Computed values

C11b PdTi2, point defect Re_{Pd}, 1 out of 9
functional: vdW-DF3-opt2
density of states N(E) averaged over approximately E_F ± 0.4 eV: 0.805 states/eV per atom

Sn2Pd9Pt (P4/mmm, #123)
functional: MS1
density of states N(E) averaged over approximately E_F ± 0.4 eV: 0.909 states/eV per atom

Co4MnY (F-43m, #216), point defect Cd_{Mn}, 1 out of 4
functional: MS0
density of states N(E) averaged over approximately E_F ± 0.4 eV: 0.659 states/eV per atom
spin polarisation of the electronic states near the Fermi level: -46.45 %
total spin magnetic moment of the cell: 35.17 Bohr magnetons
max. atomic spin moment m_s: 3.957 Bohr magnetons

Al2CrTa3C2 (P3m1, #156)
functional: LDA
density of states N(E) averaged over approximately E_F ± 0.4 eV: 0.475 states/eV per atom